DFT results

According to MEAM (force field), w-AlN (uniaxial strain ∥ [0001]: -1%) has a lowest optical phonon at the zone centre (negative if imaginary) of 203.4 cm⁻¹.

At the HSE06 level, monoclinic CaAl2O4 (space group P2_1/m) (under biaxial strain of +1.6% in the (001) plane) shows a lowest optical phonon at the zone centre (negative if imaginary) of 141.4 cm⁻¹.

According to PBEsol, trigonal Li3LuAs2 (space group P-3m1) has a lowest optical phonon at the zone centre (negative if imaginary) of 111.9 cm⁻¹.

According to PET-MAD-S 1.6 (machine-learned potential), Sn5Se4Te (space group R-3m) (on the lattice of Pb5Se4Te) has a lowest optical phonon at the zone centre (negative if imaginary) of -69.86 cm⁻¹.